DFT results

MACE-MPA-0+D3(BJ) (machine-learned potential) predicts that In2AlGaO6 [R3] has a bulk modulus K of 188 GPa.
PET-MAD-S 1.6 (machine-learned potential) gives a (11$\bar{2}$0) slab of rhombohedral AlInSb$_2$ [No. 160] (4.5 Å film) a surface energy γ of 0.5 J/m2.
PBEsol predicts that rhombohedral Zn$_4$CdS$_5$ [No. 160] (remark: without LO-TO splitting) has a highest-frequency Γ mode without LO–TO splitting of 344 cm^-1.
PBE gives a (110) slab of CsCl-type YMg (13.4 Å film) a density of states N(E) averaged over approximately E$_F$ ± 0.2 eV of 1.271 states/eV per atom.
r2SCAN+D3(BJ)-ATM gives trigonal Pt$_5$S$_2$Se$_8$ [No. 164] (remark: doubtful: it relaxed to a cell whose proportions differ from the given one's by over 8%) a density of states N(E) averaged over approximately E$_F$ ± 0.4 eV of 0.110 states/eV per atom.
PBE gives hexagonal NbSSe [No. 186] a density of states N(E) averaged over approximately E$_F$ ± 0.2 eV of 0.866 states/eV per atom.
LDA predicts that a (11$\bar{2}$0) slab of rhombohedral CdPbTe$_2$ [No. 166] (9.0 Å film) has an IP of 4.9 eV.
PBE gives triclinic CdZnBe$_{10}$O$_{12}$ [No. 1] an alloy formation enthalpy from the Cm parent compounds Be$_5$ZnO$_6$ and Be$_5$CdO$_6$ of 7.172 meV per atom.
PBE predicts that a neutral Ni vacancy (site 1 of 2) in SbNi2AlO6 [R3] (40-atom cell) has a mean radial shift ⟨Δr⟩ of the defect's first neighbours (negative if inward) of 0.107 Å and a displacement d$_{max}$ of the most displaced host atom of 0.137 Å.
PBE gives a (110) slab of tetragonal TaTe$_4$ (tantalum tetratelluride) [No. 124] (18.8 Å film) a surface energy γ of 0.2 J/m2.
LDA gives a (100) slab of monoclinic AlSc$_2$N$_3$ [No. 12] (13.8 Å film) a surface energy γ of 3.3 J/m2.
r2SCAN gives gallium substituting for silicon ($\mathrm{Ga_{Si}}$) (site 2 of 4) in orthorhombic Si$_6$C$_5$Ge [No. 25] (8.33% Ga) a density of states N(E) averaged over approximately E$_F$ ± 0.4 eV of 0.030 states/eV per atom.
LDA predicts that titanium substituting for aluminum ($\mathrm{Ti_{Al}}$) (site 3 of 4) in trigonal Al$_4$GaInN$_6$ [No. 156] (1 in 16) (remark: doubtful: the moment doesn't fit the electron count, so bands are partly filled on this k-mesh) has a calculated largest spacing between adjacent energy levels near the Fermi level of 1.095 eV and a calculated highest occupied to lowest unoccupied eigenvalue gap of 0.000 eV.
RPBE gives neutral titanium on the silicon site ($\mathrm{Ti_{Si}}$) in orthorhombic TiSiO$_4$ (titanium orthosilicate) [No. 65] (24-atom cell, from the pure elements) (remark: doubtful: it includes the strain energy of another functional's geometry) a defect formation energy of -0.8 eV.
PBE+D3(BJ) predicts that a neutral gallium vacancy ($\mathrm{V_{Ga}}$) (site 3 of 4) in trigonal Ga$_4$TeSe$_3$ [No. 156] (32-atom cell, from the pure elements) has a defect formation energy of 2.5 eV.
LDA gives Sb4Se3S3 [C2/m] (remark: doubtful: it includes the strain energy of another functional's geometry) a formation enthalpy of -0.3 eV/atom.
LDA predicts that ScAl2InN4 [Pmmm] has a bulk modulus K of 233 GPa.
PBE predicts that neutral germanium on the chromium site ($\mathrm{Ge_{Cr}}$) in a sheet of GeCr$_2$SiSe$_6$ (30-atom cell) has a height difference Δz between the highest and lowest atoms of 3.396 Å, a mean radial shift ⟨Δr⟩ of the defect's first neighbours (negative if inward) of 0.131 Å and a displacement d$_{max}$ of the most displaced host atom of 0.140 Å.
SevenNet-l3i5 (machine-learned potential) gives a (100) slab of monoclinic PdPtSi [No. 12] (6.5 Å film) (remark: doubtful) a surface energy γ of 1.1 J/m2.
HSE06@PBE predicts that a (100) slab of orthorhombic Al$_2$LiNaSe$_4$ [No. 20] (9.1 Å film) has a calculated smallest direct gap of 2.119 eV.
rev-vdW-DF2 predicts that a sheet of GeSb2SeTe3 [R3m] (1 layer) has an IP of 5.2 eV.
PBEsol predicts that neutral indium on the scandium site ($\mathrm{In_{Sc}}$) (site 2 of 2) in orthorhombic In$_2$Sc$_3$N$_5$ [No. 71] (30-atom cell, from the pure elements) has a defect formation energy of 4.7 eV.
PBEsol predicts that a neutral Hf vacancy (site 3 of 3) in HfTi [Cm] (36-atom cell) has a mean radial shift ⟨Δr⟩ of the defect's first neighbours (negative if inward) of -0.039 Å and a displacement d$_{max}$ of the most displaced host atom of 0.342 Å.
revTPSS gives the neutral antimony self-interstitial ($\mathrm{Sb_{i}}$) in trigonal GeBi$_3$SbSe$_7$ [No. 156] (36-atom cell, from the pure elements) (remark: doubtful: it includes the strain energy of another functional's geometry) a defect formation energy of 2.5 eV.